First-principles data

r2SCAN+rVV10 run on erbium oxyselenide (01-11) (P-3m1) on top of CaGa4O7(110) (C2/c) finished: W_sep = 1.69 J m-2, minimum distance across the interface d_min = 2.19 angstrom, dipole potential step across the interface = 0.14 eV
r2SCAN+rVV10 run on cadmium selenide (11-20) (P6_3mc) on top of silver pertechnetate (112) (I4_1/a) finished: W_sep = 0.64 J m-2, minimum distance across the interface d_min = 2.44 angstrom, dipole potential step across the interface = -0.42 eV